r²SCAN predicts that C19H14N2O4 [P-1] has a non-SOC r2SCAN band gap of 1.52 eV.
r²SCAN+rVV10 predicts that NiCo3Te8 [R-3m] has a Re εr at 633 nm wavelength of 2.0 and an ε2 at 633 nm of 17.
r²SCAN shifted to the HSE06 gap+SOC gives LiBaNpO5 [C2/c] a refractive index at 589 nm at 26° to the c axis of 2.03, an index of refraction for b-polarized light (589 nm) of 2.05 and a n (λ = 589 nm, E at 50° to a) of 2.09.
r²SCAN predicts that Sc2Zn5Al [Amm2] has a modulus of rigidity of 27.1 GPa, an elastic modulus of 73.7 GPa, a Poisson's ratio of 0.36, a calculated density of 5.66 g/cm^3, a bulk modulus (K) of 84.2 GPa and a universal anisotropy factor AU of 5.9.